DFT results

When trigonal AsTe₂ (P3̄m1, #164) is calculated with r2SCAN+rVV10, the interband ε2 (0.5 eV) is 106, the interband ε2 (0.75 eV) is 100, the interband ε2 (1 eV) is 38, the interband ε2 (1.25 eV) is 29, the interband ε2 (1.5 eV) is 25 and the interband ε2 (2 eV) is 12. When Cu5Mn2(PO4)4(OH)2 (P-1) is calculated with r2SCAN+U, the quadrupole coupling size (H) is 0.263 MHz and the highest NQR line (H) is 0.200 MHz.